Formula & Case & Theory & Remark & Harmonic frequency ω [cm^-1] \\
\hline
(101)-oriented alpha-cristobalite SiO₂ with 4.9 Q3 Si-OH surface sites per nm² & band of the Mg-O stretch of OH2 bonded to Mg (one mode per cell) at the reacting site before the step Mg-O-H* + Hf(NMe2)4 → Mg-O-Hf(NMe2)3* + HNMe2 (earlier: MgCp2 binds at O-H and loses Cp as CpH, then H2O replaces the grafted group's Cp with OH, releasing CpH), slab model with a cell area of 1.6 nm² & rev-vdW-DF2 & such values missed their lab check in r2SCAN+rVV10; other bonds also changed, which the equation doesn't show; less sure, as it couples to atoms that were held & 427 \\